DFT results

* hexagonal TaAl2 (P6422): DFT-r2SCAN crystallographic density D_x 7.834 g/cm³, average nearest-neighbour interatomic distance 2.710 Å, cell length a 4.991 Å, cell length c 6.924 Å, average of the 10 shortest interatomic distances from the Ta site 2.813 Å